Computed values

When orthorhombic Sr₂AgHg (Amm2) is calculated with TPSS (remark: doubtful: it includes the strain energy of another functional's geometry), the heat of formation is -0.38 eV/atom.
When tetragonal Ba₂Sr₂Mg₄Si₃Ge (I4mm) is calculated with LDA, the heat of formation is -0.54 eV/atom.
We ran PET-OMAD-S (machine-learned potential) on tetragonal Cu₃In₃SiSe₈ (P4̄) and found that its heat of formation is -0.40 eV/atom.
We ran PET-OMat-S (machine-learned potential) on FeRu2Al (R-3m) and found that its heat of formation is -0.30 eV/atom.
When monoclinic AcLaTl₂Se₄ (P2/m) is calculated with optB86b-vdW (remark: doubtful: it includes the strain energy of another functional's geometry), the heat of formation is -1.44 eV/atom.
When monoclinic V₈NiPd₃ (C2/m) is calculated with PBEsol, the heat of formation is -0.15 eV/atom.
We ran AM05 on tetragonal ScPt₂Sn (P4/mmm) and found that its heat of formation is -0.83 eV/atom.
When Hf2RhCu (P4/mmm) is calculated with LDA (remark: doubtful: it includes the strain energy of another functional's geometry), the heat of formation is -0.47 eV/atom.
When hexagonal ScRh₃B₂ (P6/mmm) is calculated with PET-MAD-S 1.6 (machine-learned potential), the heat of formation is -0.75 eV/atom.
When Hf2InN (R-3m) is calculated with SCAN (remark: doubtful: it includes the strain energy of another functional's geometry), the heat of formation is -1.14 eV/atom.
When AgTaS3 (Cmcm) is calculated with PET-OMat-S (machine-learned potential), the heat of formation is -0.65 eV/atom.
We ran r2SCAN on rhombohedral LiHSe (lithium hydrogen selenide) (R3m) (remark: doubtful: it relaxed to a cell whose proportions differ from the given one's by over 8%) and found that its heat of formation is -0.67 eV/atom.
We ran LDA on tetragonal Hf₂TiRh (P4/mmm) and found that its heat of formation is -0.48 eV/atom.
We ran WC on tetragonal AuCu₃Hg₄ (P4/mmm) (remark: doubtful: it includes the strain energy of another functional's geometry) and found that its heat of formation is -0.13 eV/atom.
We ran MACE-MPA-0 (machine-learned potential) on trigonal In₂GaP₃ (P3m1) and found that its heat of formation is -0.27 eV/atom.
When KCoO2 (P4/nmm) is calculated with r2SCAN (remark: not the ground state), the heat of formation is -1.43 eV/atom.